{"formula": "cubic Si3As4", "sg": "P-43m, cubic", "xc": "DFT-r2SCAN", "modulus of rigidity [GPa]": 46, "elastic modulus [GPa]": 113}
{"formula": "monoclinic SrW2O6", "sg": "C2/m, monoclinic", "xc": "r²SCAN+U", "modulus of rigidity [GPa]": 40, "elastic modulus [GPa]": 105}
{"formula": "rhombohedral Ca4CdS5", "sg": "R3m, rhombohedral", "xc": "DFT-r2SCAN", "modulus of rigidity [GPa]": 8, "elastic modulus [GPa]": 23}
{"formula": "CaCdSe2", "sg": "P-4m2", "xc": "r²SCAN+rVV10", "modulus of rigidity [GPa]": 6, "elastic modulus [GPa]": 18}
{"formula": "pyroxene-type BiGaO3", "xc": "DFT-r2SCAN", "modulus of rigidity [GPa]": 44, "elastic modulus [GPa]": 114}
{"formula": "K3LiIrO4", "sg": "C2/c", "xc": "DFT-r2SCAN", "modulus of rigidity [GPa]": 18, "elastic modulus [GPa]": 47}
{"formula": "rhombohedral LuBi3O6", "sg": "R-3, rhombohedral", "xc": "DFT-r2SCAN", "modulus of rigidity [GPa]": 35, "elastic modulus [GPa]": 87}
{"formula": "rhombohedral RbY3S4", "sg": "R-3m, rhombohedral", "xc": "DFT-r2SCAN", "modulus of rigidity [GPa]": 36, "elastic modulus [GPa]": 92}
{"formula": "orthorhombic KCuZrS3", "sg": "Cmcm, orthorhombic", "xc": "DFT-r2SCAN", "modulus of rigidity [GPa]": 28, "elastic modulus [GPa]": 68}
{"formula": "orthorhombic Hf2ZrN4", "sg": "Pnma, orthorhombic", "xc": "DFT-r2SCAN", "modulus of rigidity [GPa]": 129, "elastic modulus [GPa]": 327}
{"formula": "monoclinic Ca4Cu", "sg": "C2/m, monoclinic", "xc": "DFT-r2SCAN", "modulus of rigidity [GPa]": 7, "elastic modulus [GPa]": 20}
{"formula": "Bi2AlSe2BrCl4", "sg": "P-1", "xc": "r²SCAN+rVV10", "modulus of rigidity [GPa]": 13, "elastic modulus [GPa]": 33}
{"formula": "monoclinic Na2Y2O(BO3)2", "sg": "P21/c, monoclinic", "xc": "DFT-r2SCAN", "modulus of rigidity [GPa]": 50, "elastic modulus [GPa]": 130}
{"formula": "orthorhombic Zr3Se4", "sg": "Cmmm, orthorhombic", "xc": "DFT-r2SCAN", "modulus of rigidity [GPa]": 42, "elastic modulus [GPa]": 108}
{"formula": "tetragonal BeCdSn2As4", "sg": "I-42m, tetragonal", "xc": "r²SCAN+rVV10", "modulus of rigidity [GPa]": 35, "elastic modulus [GPa]": 89}
{"formula": "tetragonal Ni3RhAl4", "sg": "P4/mmm, tetragonal", "xc": "DFT-r2SCAN", "modulus of rigidity [GPa]": 96, "elastic modulus [GPa]": 246}